First-principles data

Compound; Space group; Case; Functional; Remark; Result; expt.
iron; #139; -; r²SCAN+rVV10; -; "density of states within about 0.4 eV of the Fermi level 1.087 states/eV per atom; largest spin moment on one atom 2.461 μB"; Fe (fcc, Fm-3m): ordered moment = 0.7 μB (for Fe, metastable fcc phase)
AuCu9Ga2; #156; -; PBE+D3(BJ); doubtful; density of states within about 0.4 eV of the Fermi level 0.322 states/eV per atom; -
Bi2Sr2CaCu2O8 (Bi2212); #139; -; LDA; doubtful; density of states within about 0.4 eV of the Fermi level 0.169 states/eV per atom; -
Na2KSe3; #38; in the Na2KS3 lattice; GGA-PBE; doubtful; density of states within about 0.4 eV of the Fermi level 0.210 states/eV per atom; -
WZrS2Te2; #6; +0.8% [010] uniaxial strain; PBE+D3(BJ); -; "density of states within about 0.4 eV of the Fermi level 0.326 states/eV per atom; energy relative to the unstrained cell 0.443 meV/atom; uniaxial stress, positive in tension 0.806 GPa"; -
FeAu7; #139; +2% [110] uniaxial strain; LDA; -; "density of states within about 0.4 eV of the Fermi level 0.739 states/eV per atom; largest spin moment on one atom 2.923 μB"; -
SnSi5C4Ge2; #156; (10-10)-plane biaxial strain: +0.5%; r²SCAN; -; "density of states within about 0.4 eV of the Fermi level 0.128 states/eV per atom; energy relative to the unstrained cell 0.599 meV/atom; mean in-plane stress, positive in tension 1.468 GPa"; -
Ni8Ge3Si; Imm2; at 6 GPa; RPBE; -; density of states within about 0.4 eV of the Fermi level 0.521 states/eV per atom; -